According to r2SCAN, the Y-Ti-Bi compound YTi3Bi4 in Fmmm, No. 69 has a Vzz at the Y nucleus of 3.29 ×10²¹ V/m² and an electric field gradient asymmetry η at the yttrium nucleus of 0.35. According to r2SCAN, the Ga-Al compound Ga3Al in I4/mmm, No. 139 has a Vzz at the Al nucleus of 0.52 ×10²¹ V/m², an electric field gradient asymmetry η at the aluminum nucleus of 0.00, an Al quadrupolar coupling magnitude of 1.84 MHz and a highest-frequency Al NQR line of 0.551 MHz. At the r2SCAN level, Ag8Au4Bi in Pmm2 shows a Vzz at the Bi nucleus of 18.3 ×10²¹ V/m², an electric field gradient asymmetry η at the bismuth nucleus of 0.03, a Bi quadrupolar coupling magnitude of 187 MHz and a highest-frequency Bi NQR line of 31.1 MHz. According to r2SCAN+rVV10, CsTe4 (cesium telluride) in P2_1/c, No. 14 has a Vzz at the Cs nucleus of 2.05 ×10²¹ V/m², an electric field gradient asymmetry η at the cesium nucleus of 0.63, a Cs quadrupolar coupling magnitude of 0.170 MHz and a highest-frequency Cs NQR line of 0.035 MHz.